[GGA-PBEsol] Ca6BiPbN2 (#225) (remark: without LO-TO splitting): highest zone-center phonon frequency = 388 cm⁻¹
[GGA-PBEsol] Zr2Ta3N5 (#139): volume = 11 Å³ per atom
[SevenNet-0 (machine-learned potential)] ordered Sn0.25Ge0.75O2 (#12): volume = 10 Å³ per atom
[GGA-PBEsol] Fe2Mn3Ni3 (#47) (remark: doubtful): net magnetic moment = 0.9 μB per atom
[GGA-PBE] ordered Mg0.5Zn0.5O (#156): volume = 12 Å³ per atom
[GGA-PBEsol] Co3NiSi2 (#38): net magnetic moment = 0.2 μB per atom
[PET-OMat-S (machine-learned potential)] ordered W0.5Mo0.5Al5 (#149) (remark: without LO-TO splitting): highest zone-center phonon frequency = 392 cm⁻¹
[PET-OMAD-S (machine-learned potential)] ordered Ba0.5Sr0.5Mo0.5W0.5O4 (#82): shear modulus (Hill average) = 27.44 GPa, Young's modulus (Hill average) = 72.03 GPa, elastic constant C11 = 103.6 GPa, elastic constant C12 = 56.69 GPa, elastic constant C13 = 43.36 GPa, elastic constant C33 = 88.02 GPa
[PBEsol+SOC] Pd3Au (#221), at the lattice parameters of Cu3Au (remark: doubtful): density of states within about 0.2 eV of the Fermi level = 1.106 states/eV per atom
[LDA] Si2GeO6 (#21), +2% biaxial (001) strain at constant perpendicular cell length: mean distance to the nearest neighbour = 1.635 Å, shortest distance from Si to its first shell of neighbours = 1.622 Å, longest distance from Si to its first shell of neighbours = 1.624 Å
[GGA-PBE] Al2B2N3P (#38): formation energy = -0.4 eV per atom
[GW (G0W0 from PBE)] LiH (lithium hydride) (#225), (001) biaxial strain, ε = +2%: calculated band gap = 4.6 eV
[GGA-PBEsol] VSe (vanadium monoselenide) (#186): formation energy = -0.2 eV per atom
[GGA-PBE] HfSiO4 (hafnium silicate) (#65): density = 7.232 g/cm³, mean distance to the nearest neighbour = 1.862 Å, lattice constant a = 6.371 Å, lattice constant b = 6.563 Å, lattice constant c = 2.971 Å, mean distance from the Hf site to its 6 nearest neighbours = 2.066 Å [measured: HfSiO4 (zircon type (hafnon), I41/amd): density = 6.97 g/cm³ (synthetic)]
[GGA-PBE] Pb3SnTe4 (#123), (001) biaxial strain, ε = +1.2%: strain normal to the (001) plane = -0.080 %
[GGA-PBE] ordered Hf0.25Zr0.75O2 (#25), (010) biaxial strain, ε = +1%: longest distance from Hf to its first shell of neighbours = 2.075 Å, strain normal to the (010) plane = -0.785 %
[GGA-PBE] NaLaRu2O6 (#38): longest distance from O to its first shell of neighbours = 2.072 Å
[GGA-PBE] Zr6HfGeO16 (#5): mean electron effective mass = 1.64 electron masses
[GGA-PBE] ordered Cd0.6Hg0.4Te (#160): lattice constant a = 4.697 Å, lattice constant c = 57.38 Å, density = 6.255 g/cm³, mean distance to the nearest neighbour = 2.871 Å, shortest distance from Cd to its first shell of neighbours = 2.867 Å, longest distance from Cd to its first shell of neighbours = 2.872 Å
[GGA-PBE] Ni3Cu3Sn2 (#38), (100) biaxial strain, ε = +2.4%: density of states within about 0.2 eV of the Fermi level = 0.578 states/eV per atom, energy relative to the unstrained cell = 8.710 meV/atom, mean in-plane stress, positive in tension = 4.181 GPa
[GGA-PBE] tetragonal SrTiO3 (I4/mcm), -1% biaxial strain in the (001) plane: energy relative to the unstrained cell = 2.580 meV/atom, mean in-plane stress, positive in tension = -3.105 GPa
[r²SCAN] LaNdCuO4 (#107): density of states within about 0.2 eV of the Fermi level = 0.747 states/eV per atom, spin polarisation near the Fermi level = 88.12 %, largest spin moment on one atom = 2.561 μB
[MACE-MPA-0+D3(BJ) (machine-learned potential)] K2CaC2O6 (#166), uniaxial [1-100] strain of +4.5%: energy relative to the unstrained cell = 8.749 meV/atom, uniaxial stress, positive in tension = 4.460 GPa
[RPBE] GeSc2Se2Te2 (#44), uniaxial [001] strain of -3.6%: mean electron effective mass = 0.46 electron masses